{"compound": "the reaction Mo((CH3)3CN)2(CH3NCH2)(N(CH3)2)* → Mo((CH3)3CN)2(N(CH3)2)* + CH3NCH2* on Mo(110)", "method": "harmonic transition-state theory on optB88-vdW//rev-vdW-DF2", "remark": "the same calculation in rev-vdW-DF2 missed its lab check on barriers; the barrier may be too low, as DFT didn't follow the whole path", "log₁₀ of the forward rate constant kf (s⁻¹) at 200 °C": 6.9, "log₁₀ of the forward rate constant kf (s⁻¹) at 300 °C": 7.9, "log₁₀ of the forward rate constant kf (s⁻¹) at 400 °C": 8.6, "base-10 logarithm of the per-site reverse rate constant in s⁻¹ at 300 °C and unit coverages": 0.7}
{"compound": "surface reaction CH3C(C)O(ads) + O(ads) → CH2C(C)O(ads) + OH(ads) on Ru(10-15)", "method": "harmonic transition-state theory on r2SCAN+rVV10//rev-vdW-DF2", "remark": "the same calculation in rev-vdW-DF2 missed its lab check on barriers", "base-10 logarithm of the per-site forward rate constant in s⁻¹ at 200 °C and unit coverages": -1.0, "base-10 logarithm of the per-site forward rate constant in s⁻¹ at 300 °C and unit coverages": 1.4, "base-10 logarithm of the per-site forward rate constant in s⁻¹ at 400 °C and unit coverages": 3.1, "base-10 logarithm of the per-site reverse rate constant in s⁻¹ at 300 °C and unit coverages": 1.7}